InAuCuMg (space group F-43m)
functional: r²SCAN
interband ε2 (3 eV): 7.1
interband ε2 (5 eV): 3.2

FeCaGe2O6 (space group P21/c)
functional: r2SCAN+U
distance to the next valence band of its spin: 0.00 eV

Fe5Rh4Pd (space group P4/mmm)
functional: r²SCAN
colour CIELAB (L*): 80
colour CIELAB (a*): -1
colour CIELAB (b*): 0.00
colour CIELAB (C*): 1

Ti4NbCo (space group C2/m)
functional: r²SCAN
magnetisation: 0.044 T
spin polarisation at Fermi level: 5 %

Ra2ScAmO6 (space group Fm-3m)
functional: r²SCAN
mean Bader basin volume (Ra): 25.3 Å³
mean Bader basin volume (Sc): 8.5 Å³
mean Bader basin volume (Am): 14.0 Å³
mean Bader basin volume (O): 13.8 Å³

LaRh2PdB (space group P4/mmm)
functional: r²SCAN
resistivity times mean free path along worst axis: 59.8 ×10⁻¹⁶ Ω m²

AmCeSe3 (space group Cmcm)
functional: r2SCAN+rVV10
site moments (Ce): 0.61 μB
site moments (Am): 6.24 μB

Ba2DySbO6 (space group Fm-3m)
functional: r²SCAN
field gradient Vzz (Ba): 0.00 ×10²¹ V/m²
field gradient Vzz (Dy): 0.00 ×10²¹ V/m²
field gradient Vzz (Sb): 0.00 ×10²¹ V/m²
field gradient Vzz (O): 6.46 ×10²¹ V/m²
field gradient's asymmetry (O): 0.00
quadrupole coupling size (O): 4.00 MHz